Simulation summary

Compound  System  Functional  Remark  Result
gaseous MoMeF  name: fluoro(methyl)molybdenum  ωB97M-V without VV10//ωB97X-D3(BJ)  not checked against measurements  α_iso (static, electronic) 9.39 Å³
one Sc atom on a free-standing h-BN monolayer with a four-atom vacancy (one B atom plus its three nearest neighbors removed)  -  HSE06+rVV10 on r²SCAN+rVV10 geometries  the same calculation in r2SCAN+rVV10 missed its lab check  maximum binding energy over all sites, relative to the free atom (positive = bound) 2.50 eV; energy at the most stable site relative to an adatom on the pristine sheet -2.22 eV
HfO₂ (polar orthorhombic, Pca2_1) co-doped with Y on 6.25% and Ti on 3.12% of cation sites, with charge-compensating vacancies on 1.56% of the O sublattice  σ = 0, Hf₂₉Y₂TiO₆₃ SQS (one configuration), lowest path found for P reversal of 32 f.u., no constraint on the path  r²SCAN+rVV10  not checked against measurements  activation barrier for ferroelectric switching 37.2 meV per formula unit
H atom transfer from adsorbed Mo(OH) to the Si-terminated Mo₃Si(110) surface, leaving MoO*  -  r²SCAN+rVV10//rev-vdW-DF2  the same calculation in rev-vdW-DF2 missed its lab check; the barrier may be too low, as DFT didn't follow the whole path  ETS − EIS, with the adsorbed reactant as initial state 1.50 eV